Computed values

r2SCAN+rVV10 gives amorphous germanium-tellurium-selenium (15 at.% Ge, 18 at.% Te and 67 at.% Se) (remark: a learned potential made the glass; this method failed its lab check; its conductivities tend to be low) a Allen-Feldman thermal conductivity (600 K) of 0.127 W/(m K). r2SCAN+rVV10 gives amorphous germanium-tellurium-selenium-sulfur (30 at.% Ge, 26 at.% Te, 20 at.% Se and 24 at.% S) (remark: a learned potential made the glass; this method failed its lab check; its conductivities tend to be low) a Allen-Feldman thermal conductivity (100 K) of 0.127 W/(m K), a Allen-Feldman thermal conductivity (150 K) of 0.135 W/(m K), a Allen-Feldman thermal conductivity (200 K) of 0.138 W/(m K), a Allen-Feldman thermal conductivity (250 K) of 0.140 W/(m K), a Allen-Feldman thermal conductivity (400 K) of 0.143 W/(m K) and a Allen-Feldman thermal conductivity (500 K) of 0.143 W/(m K).